Zr3NiRu2Ga3 (P-62m), 99Ru Mössbauer spectrum by r2SCAN → Ru Mössbauer shift δ (w.r.t. Ru metal) 0.02 mm/s, electric quadrupole interaction parameter eQV_zz for ruthenium 0.76 mm/s, EFG tensor eigenvalue Vzz for Ru 9.85 ×10²¹ V/m², asymmetry parameter of the electric field gradient at Ru 0.00
Mg3Ag2Zn7 (R-3m) by r2SCAN → calculated bandgap 0.0 eV